Simulation summary

* In8 Sc1 Te16 Y7 [R-3m]: HSEsol ρ_calc 5.85 g/cm^3, formation energy with respect to competing phases 27 meV per atom
* Ag1 Th2 [I4/mcm], (321) facet: r2SCAN+rVV10 WF 3.42 eV
* Al31 Hf1 O48 [R3]: r²SCAN shear modulus 152 GPa, tensile modulus 380 GPa
* N6 Sc8 Zr1 [R-3]: r²SCAN shear modulus 78 GPa, tensile modulus 196 GPa